Calculated properties

Within GGA-PBEsol, a platinum dopant on a silicon site in pentaniobium trisilicide (Nb5Si3) in No. 193 (1 in 12) is found to have a density of states N(E) averaged over approximately EF ± 0.4 eV of 0.694 states/eV per atom.

A (111) slab of MgBa2H6 in No. 225 (13.8 Å film) was studied in GGA-PBEsol, where its surface energy σ equals 0.31 J/m2.

Within HSE12, Pt substituting for Ti in TiRuO3 in P21/m (1 in 8) (remark: doubtful) is found to have a theoretical widest band gap in the vicinity of the Fermi level of 1.698 eV.

A (010) slab of IrBa3O6 in No. 12 (9.0 Å film) was studied in HISS (remark: not the ground state), where its magnetization M equals 0.30 Bohr magnetons per atom.

Within GFN1-xTB (tight binding), SnGe5Si5C in No. 8 (remark: doubtful: it includes the strain energy of another functional's geometry) is found to have a mixing energy relative to Sn6Si5C and Ge6Si5C in the Cm structure of -36.35 meV/atom.

Ru4Mo11MnC8N8 in No. 156 was studied in BLYP, where its density of states N(E) averaged over approximately EF ± 0.4 eV equals 0.566 states/eV per atom.

Fe substituting for Ni in NiCuAl3 in P3m1 (25% Fe) was studied in DFT-LDA, where its density of states N(E) averaged over approximately EF ± 0.4 eV equals 0.272 states/eV per atom.

Au3Pt4 in No. 166 was studied in GGA-PBEsol, where its heat of formation equals 0.03 eV/atom.